Task: estimate the a dielectric-dependent hybrid with spin–orbit coupling result for the β-AlInxGa1−xO3 (x = 0.25)/β-(AlxGa1−x)2O3 (x = 0.375) heterojunction, strained to β-Ga2O3 (−201) (remark: this method failed a lab check: barrier for holes).
Answer: valence band discontinuity ΔEv (positive if higher in β-AlIn0.25Ga0.75O3) 0.0589 eV

Q: What does r2SCAN+rVV10 give for monoclinic Nb2O5 (001)/orthorhombic Cs2P3 (001)?
A: The work of separation per unit area is 0.393 J/m^2, the minimum distance across the interface d_min is 2.83 Å and the interface dipole Δ is 3.81 eV.

Task: estimate the r2SCAN+rVV10 result for the ZnO (10−10)/Cr (110) interface.
Answer: metal–substrate distance 1.20 Å

Q: What does r2SCAN+rVV10 with HSE06 band edges give for Cmcm ZrSi2(010) on P-31m InSiTe3(0001) (remark: this method failed a lab check: a barrier's change between two metals on one substrate)?
A: The Schottky barrier Φn is 0.0735 eV and the Schottky barrier Φp is 0.800 eV.

Task: estimate the HSE06 with spin–orbit coupling result for the CdTe/Cd0.1875Mg0.8125Se0.125Te0.875 heterojunction, strained to Hg0.5Mg0.5Te (110).
Answer: conduction band discontinuity ΔEc (positive if higher in Cd0.1875Mg0.8125Se0.125Te0.875) 0.561 eV, valence band discontinuity ΔEv (positive if higher in CdTe) 0.574 eV, calculated band gap of CdTe 1.27 eV and calculated band gap of Cd0.1875Mg0.8125Se0.125Te0.875 2.40 eV

Task: estimate the r2SCAN+rVV10 with HSE06 band edges result for the cubic IrP3 (110)/cubic TiPtGe (110) interface.
Answer: valence band discontinuity ΔEv (positive if higher in IrP3) 0.854 eV and conduction band discontinuity ΔEc (positive if higher in IrP3) 0.0445 eV

Q: What does r2SCAN+rVV10 give for P63/mmc NiAs(10-10) on Fm-3m Cu(110)?
A: The work of separation per unit area is 2.51 J/m^2, the minimum distance across the interface d_min is 2.46 Å and the work function difference (NiAs minus Cu) is 0.547 eV.

Task: estimate the r2SCAN+rVV10 result for A15 Nb3Au (110)/rhombohedral NaInSe2 (01-12).
Answer: minimum distance across the interface d_min 2.57 Å and interface dipole Δ -0.411 eV

Q: What does HSE06 with spin–orbit coupling give for the Ge/GaP1−xSbx (x = 0.3125) heterojunction, strained to Ge (110)?
A: The valence band discontinuity ΔEv (positive if higher in Ge) is 0.416 eV, the calculated band gap of Ge is 0.716 eV and the calculated band gap of GaP0.6875Sb0.3125 is 1.48 eV.

Q: What does r2SCAN+rVV10 with HSE06 band edges give for the tetragonal TeO2 (101)/hexagonal MgTe (10-10) interface, coincidence cell 2?
A: The valence band discontinuity ΔEv (positive if higher in TeO2) is -1.82 eV and the conduction band discontinuity ΔEc (positive if higher in TeO2) is -0.805 eV.

Task: estimate the r2SCAN+rVV10 result for cubic Nb3Ge (100)/fcc Cu (100).
Answer: work of separation per unit area 3.57 J/m^2, minimum distance across the interface d_min 2.53 Å and work function difference (Nb3Ge minus Cu) -0.569 eV

Task: estimate the r2SCAN+rVV10 with HSE06 band edges result for the rhombohedral KDyS2 (10-11)/tetragonal CuGaS2 (110) interface (remark: 4f levels left out).
Answer: valence band discontinuity ΔEv (positive if higher in KDyS2) -0.422 eV and conduction band discontinuity ΔEc (positive if higher in KDyS2) 0.556 eV

Task: estimate the HSE06 with spin–orbit coupling result for the MgxZn1−xO (x = 0.1875)/ZnO heterojunction, strained to GaN (0001) (remark: this method failed a lab check: barrier for holes).
Answer: valence band discontinuity ΔEv (positive if higher in Mg0.1875Zn0.8125O) -0.139 eV

Task: estimate the HSE06 with r2SCAN's spin-orbit shift result for a vertical PtTeS/WSeS heterostructure of monolayers.
Answer: calculated band gap of WSeS 1.90 eV and calculated band gap of PtTeS 1.23 eV

Q: What does r2SCAN+rVV10 give for hexagonal LiPd (10-11)/orthorhombic KO (111)?
A: The minimum distance across the interface d_min is 1.80 Å and the interface dipole Δ is 2.08 eV.

Q: What does r2SCAN+rVV10 with HSE06 band edges give for Cmc21 Rb2Se3(010) on Fd-3m Ge(100), fit 2?
A: The valence band discontinuity ΔEv (positive if higher in Rb2Se3) is -1.58 eV and the conduction band discontinuity ΔEc (positive if higher in Rb2Se3) is -0.710 eV.